Calculated properties

When Al₆Co (R3̄m) is calculated with DFT (r2SCAN), the net magnetic moment μ is 0.11 μB per atom.
When BiAlO₃ (C2/m) (biaxial ε∥ = +1%, (001) plane) is calculated with r2SCAN+D3(BJ), the electron effective mass m* is 0.74 m_e.